Crystal	System	Functional	Remark	Result
gaseous Ru(allyl)Br(CO)3⁺	doublet, cation of: (allyl)bromotricarbonylruthenium	ωB97X-D3(BJ)	-	smallest C-Ru-C angle 91 degrees; largest C-Ru-C angle 171 degrees; smallest C-Ru-allyl angle 92 degrees; largest C-Ru-allyl angle 118 degrees
reaction Co(cyclo[CCHCHCHCH])* → Co* + cyclo[CCHCHCHCH]* on Co/Si-terminated CoSi(100)	-	harmonic transition-state theory on optB88-vdW//rev-vdW-DF2	the same calculation in rev-vdW-DF2 missed its lab check on barriers; no saddle was found on the path	log10 of the forward rate constant in s⁻¹ (200 °C) -5.5; log10 of the forward rate constant in s⁻¹ (300 °C) -1.9; log10 of the forward rate constant in s⁻¹ (400 °C) 0.6; log10 of the backward rate constant in s⁻¹ (300 °C, per site at unit coverages) 9.4
amorphous phase of In-Ga-Zn-O with 1:2:1 cation stoichiometry	O atom (bonded to 1 In and 2 Ga; 3.51 Å from the defect) at an O vacancy holding one H (charge -1; as H on metal; the missing O was bonded to 3 In and 1 Ga; nearest metals Ga at 2.3 Å, In at 2.3 Å, In at 2.4 Å, In at 2.5 Å and Zn at 3.1 Å)	r²SCAN	not checked against measurements; a learned potential made the glass; it may ionize in a larger cell; metals trap two of the electrons, and in HSE06 such forms are almost never as stable as charge +1; includes a lasting rearrangement of the glass; without the cell's charged background, about 0.2 eV higher per unit of positive charge; with the core hole its sign may differ	initial-state O 1s binding-energy shift (relative to its element's mean in the defect-free film) -0.32 eV; initial-state O 1s binding-energy shift (relative to the same atom without the defect) -0.50 eV
TiO2:S (rutile, 1 S_O in 8 f.u.)	stress-free, space group Cm, the ideal rutile cell's axes a ≤ b	GGA-PBEsol	the same calculation in r2SCAN+rVV10 missed its lab check; the cell is polar, so this may be a frozen ferroelectric's response; undoped rutile TiO2 comes out much too soft	soft-mode frequency along a 90 cm-1; soft-mode frequency along b 90 cm-1; soft-mode frequency along c 131 cm-1; soft-mode share of the ionic permittivity along a 0.18; soft-mode share of the ionic permittivity along b 0.16; soft-mode share of the ionic permittivity along c 0.11
gas-phase reaction SeH(NEt2) → SeH(NHEt) + C2H4	-	ωB97M-V//PBE0-D3(BJ)	not checked against measurements	activation enthalpy at 298 K (one step) 284.0 kJ/mol; Gibbs energy of activation at 298 K and 1 bar (one step) 281 kJ/mol; Gibbs energy of activation at 500 K and 1 bar (one step) 279 kJ/mol; Gibbs energy of activation at 700 K and 1 bar (one step) 276 kJ/mol
atomic H adlayer on Al/Ni-terminated NiAl(110)	slab cell with a surface area of 0.94 nm²	RPBE//rev-vdW-DF2	not checked against measurements	mean formation energy per adsorbate (14.9 per nm², against H2(g)) -0.02 eV; mean formation energy per adsorbate (17.0 per nm², against H2(g)) 0.00 eV
free pair of neutral antimony and lanthanum atoms	most stable electronic state found, E = 0 for the dissociated atoms	scalar-relativistic LDA	not checked against measurements	interaction energy (0.35 Å apart) 10222.5 eV; interaction energy (0.4 Å apart) 7109.4 eV; interaction energy (0.45 Å apart) 5080.2 eV; interaction energy (0.5 Å apart) 3715.2 eV; interaction energy (0.6 Å apart) 2031.8 eV; interaction energy (0.7 Å apart) 1212.0 eV
fragmentation CH2OH(a) → CH2(a) + OH(a) on (10-11)-oriented ε-TaN with nitrogen termination	-	RPBE//rev-vdW-DF2	not checked against measurements	reaction energy (each species adsorbed separately) -2.04 eV
hydroxylated monoclinic ZrO2(-111) surface (4.5 bridging OH/nm²)	C atom (in C5H7O2; bonded to H and 2 C) of reacted acetylacetone (enol) (split into C5H7O2 (on Zr) and H (on O)), adsorbate coverage of 0.75 per nm²	PBEsol ΔSCF on r2SCAN+rVV10 geometries	not checked against measurements; other products may be lower	core-level C 1s binding-energy shift (relative to C bonded to H and 2 C in gaseous Hacac) -1.18 eV
WSe2 (6 ML, layer sequence AbA BcB AbA BcB AbA BcB)	atomic planes listed from the bottom, A/B/C for anions and a/b/c for cations	optB86b-vdW	not checked against measurements	calculated band gap 1.06 eV
GaN(0001) with H background coverage around the reaction site	reaction GaH(g) + NH2* → NH(GaH2)* (insertion in a surface bond) at a surface Ga atom, θ(H) = 3/4, H adsorbed on a neighbouring Ga atom, in-plane cell area 1.05 nm²	ωB97M-V//r2SCAN+rVV10	not checked against measurements; the surface rearranged as it relaxed	activation barrier (from the adsorbed state) 2.95 eV; transition-state energy (relative to the separated reactants) 0.11 eV; reverse barrier 2.01 eV
splitting of NH2NH* into co-products NH2* and NH* on the (110) face of tungsten	-	harmonic transition-state theory on rev-vdW-DF2	this method missed its lab check on barriers	log10 of the forward rate constant in s⁻¹ (200 °C) 10.3; log10 of the forward rate constant in s⁻¹ (300 °C) 10.9; log10 of the forward rate constant in s⁻¹ (400 °C) 11.3; log10 of the backward rate constant in s⁻¹ (300 °C, per site at unit coverages) -11.4
sapphire (Al2O3)	Al-site Ni (Ni_Al), direction-averaged, q = +1, n_def = 1e20 cm⁻³, carrier-phonon scattering not included	r2SCAN + T-matrix and Boltzmann transport	this method missed its lab check on dopants that give free carriers; the defect's scattering is probably a little low	lattice thermal conductivity at 300 K (with only the defect's force-constant change) 37.6 W/(m K)
an extra Ge atom in amorphous Ti37Al27C36	relaxed from the largest voids, mean over sites	PBEsol on r2SCAN geometries	not checked against measurements; a learned potential made the glass	solution energy (against bulk Ge) 0.21 eV
gaseous Mg(NEtMe)	name: (ethylmethylamido)magnesium	ωB97M-V//ωB97X-D3(BJ)	not checked against measurements	adiabatic ionization energy (the cation is rearranged) 6.52 eV
bare Cu(111)	C atom (bonded to H and 2 C, and to Cu of the surface; one of 2 alike) of intact adsorbed MgCp2, coverage 1.14 per nm²	RPBE ΔSCF on r2SCAN+rVV10 geometries	its lab check passed, but had no case like this; partly dissociated, with a bond stretched by over 18%; at best metastable, as a reacted form is lower	core-level C 1s binding energy (from the Fermi level, calibrated to one measured line) 283.79 eV